| Formula | Symmetry | observed | Theory | Formation enthalpy [eV/atom] |
|---|---|---|---|---|
| ZnNi4Y | F-43m | - | r2SCAN | -0.34 |
| GaAcN2 | Pmmn | - | r2SCAN | -0.90 |
| Ba20OTe19 | P-1 | - | r2SCAN+rVV10 | -2.12 |
| BeTcTi2 | P4/mmm | - | r2SCAN | -0.38 |
| Ga2Ag3O6 | C2/m | - | r2SCAN | -0.92 |
| PdIr4OsTa2 | P4/mmm | - | r2SCAN | -0.58 |
| NbZr2CN2 | I4/mmm | - | r2SCAN | -1.49 |
| SnPbSr2Te4 | R-3m | - | r2SCAN+rVV10 | -1.17 |
| Ti2PSe2 | R-3m | - | r2SCAN | -1.27 |
| Sc2DyK3O6 | I-42d | - | HSE06 | -2.75 |
| AlAgI3Br | Pnma | - | r2SCAN+rVV10 | -0.69 |
| Re2Ca2NaKO10 | P4/nmm | - | r2SCAN | -2.32 |
| tellurium trioxide (TeO3) | Cmcm | TeO3 (R-3c): formation enthalpy -348 kJ/mol (298 K) | r2SCAN+rVV10 | -1.00 |
| Ti2ZrSc2N5 | R-3m | - | r2SCAN | -2.03 |
| ScAu2Ga | Amm2 | - | r2SCAN | -0.56 |
| La9C56 | C2/m | - | r2SCAN+rVV10 | -0.16 |
| strontium orthoborate (Sr3(BO3)2) | R-3c | - | HSE06 | -2.95 |
| Bi6VO12 | R-3 | - | r2SCAN | -1.43 |
| aluminum antimonate (AlSbO4) | Pnc2 | - | r2SCAN+rVV10 | -2.35 |
| Bi3PtPd4Sb | P63/mmc | - | r2SCAN+rVV10 | -0.23 |
| AlSiC2 | P-3m1 | - | r2SCAN | -0.02 |
| Bi18GdSb5Se36 | Pm | - | r2SCAN+rVV10 | -0.46 |
| Zn2Ti2N | P-3m1 | - | r2SCAN | -0.94 |
| Sn2Tl2S5 | C2/c | - | r2SCAN+rVV10 | -0.51 |